Computed values

compound  system  functional  remark  electric quadrupole coupling constant C_Q of the O-17 nucleus [MHz]
a-InGaZnO<sub>4</sub> at a low density of 5.24 g/cm³  O atom (bonded to 2 In, 1 Ga and 1 Zn; 3.71 Å from the defect) at an O vacancy (charge 0; the missing O was bonded to 2 In and 2 Zn; nearest metals In at 1.5 Å, Zn at 2.3 Å, In at 2.3 Å, Zn at 3.3 Å and Ga at 3.4 Å)  HSE06 on r2SCAN geometries  such values missed their lab check; a learned potential made the glass; the sign means little, as η is near 1  -1.67